Calculated properties

We ran r2SCAN+rVV10//rev-vdW-DF2 on *CH$_{3}$C(C)CH$_{3}$ → *CH$_{3}$C(C)CH$_{2}$ + *H over Ru(10-11) (remark: the same calculation in rev-vdW-DF2 missed its lab check) and found that its E$_{TS}$ − E$_{IS}$, with the adsorbed reactant as initial state is 0.23 eV.

When *CHCHO → *C$_{2}$H$_{2}$ + *O over Mo(111) is calculated with rev-vdW-DF2 (remark: this method missed its lab check), the E$_{TS}$ − E$_{IS}$, with the adsorbed reactant as initial state is 0.66 eV.

We ran r2SCAN+rVV10//rev-vdW-DF2 on BHOCH(CH$_{2}$N(CH$_{3}$)$_{2}$)(CH$_{3}$)* → BOCH(CH$_{2}$N(CH$_{3}$)$_{2}$)(CH$_{3}$)* + H* on the Cu(111) surface (remark: the same calculation in rev-vdW-DF2 missed its lab check) and found that its E$_{TS}$ − E$_{IS}$, with the adsorbed reactant as initial state is 0.38 eV.

When decomposition of adsorbed CF$_{3}$CO to adsorbed CF$_{3}$ and adsorbed CO on Rh(111) with 4.0 preadsorbed N atoms per nm² (simulation cell of 1.01 nm² in the surface plane) is calculated with optB88-vdW//rev-vdW-DF2 (remark: the same calculation in rev-vdW-DF2 missed its lab check on clean surfaces' barriers), the E$_{TS}$ − E$_{IS}$, with the adsorbed reactant as initial state is 1.52 eV, the reverse reaction barrier with respect to separately adsorbed products is 2.36 eV and the transition-state energy relative to that on the clean surface, both referenced to the gas phase is 0.35 eV.

When *CHCF → *CCF + *H over Ir(111) is calculated with optB88-vdW//rev-vdW-DF2 (remark: the same calculation in rev-vdW-DF2 missed its lab check), the E$_{TS}$ − E$_{IS}$, with the adsorbed reactant as initial state is 1.57 eV and the apparent activation energy relative to the gas-phase reactant is -2.02 eV.

We ran rev-vdW-DF2 on the reaction Ti(cyclo[CCHCHCHCH])(N(CH3)2)3* → Ti(N(CH3)2)3* + cyclo[CCHCHCHCH]* on Si-terminated C54-TiSi2(111) (remark: this method missed its lab check; the surface itself rearranges; DFT didn't follow the whole path) and found that its E$_{TS}$ − E$_{IS}$, with the adsorbed reactant as initial state is 0.79 eV.

When the reaction Mo(CH3NCH2)* → Mo* + CH3NCH2* on Si-terminated hexagonal MoSi2(10-11) is calculated with RPBE//rev-vdW-DF2 (remark: the surface itself rearranges), the E$_{TS}$ − E$_{IS}$, with the adsorbed reactant as initial state is 1.22 eV.